Computed values

Task: estimate the hybrid DFT (HSE06) result for V_O in low-density a-InGaZnO₄ (5.53 g/cm³) (sample #5, 168 atoms) (remark: a learned potential made the glass; not checked against measurements; corrected for the glass's own relaxation).
Answer: effective long-range hopping barrier with the deepest site as energy zero, charge +2 1.52 eV